Calculated properties

CaPb3Ge2O8 (C2) by DFT-r2SCAN => electron effective mass m* 1.28 m_e
Sr3PbGe2Se8 (C2) by DFT-r2SCAN => electron effective mass m* 0.66 m_e
CdAg2SiS2Se2 (No. 42) by DFT-PBEsol => electron effective mass m* 0.11 m_e
Cs2LiFeCl6 (Fm-3m) by MS-PBEl (remark: not the ground state; doubtful) => electron effective mass m* 4.18 m_e
CaLi4Sb2 (No. 166) by TASK => electron effective mass m* 0.41 m_e
Sn2SrTe3 (No. 71) by DFT (LDA) => electron effective mass m* 0.13 m_e
BeZn2Hg2Te5 (Pm) by revTPSS => electron effective mass m* 0.06 m_e
Al6AsN5 (No. 157) by SG4 => electron effective mass m* 0.26 m_e
Ca2La2AlGaS8 (Pm) by DFT-r2SCAN => electron effective mass m* 0.58 m_e
Li2TeCl6 (P-31m), sheet, 1 layer by r2SCAN+D3(BJ) => electron effective mass m* 1.13 m_e
SnPbSSe (No. 8) by DFT-r2SCAN => electron effective mass m* 0.26 m_e
CdMgO2 (No. 59) by DFT-r2SCAN => electron effective mass m* 0.26 m_e
AgYTeS (No. 35) by DFT-r2SCAN => electron effective mass m* 0.35 m_e
In2HfSiO7 (Cm) by rSCAN => electron effective mass m* 0.42 m_e
Mn2CrSrF8 (No. 65) by DFT (LDA) (remark: not the ground state; doubtful) => electron effective mass m* 5.40 m_e
MgHgZn6S4Se4 (Fmm2) by DFT (LDA) => electron effective mass m* 0.10 m_e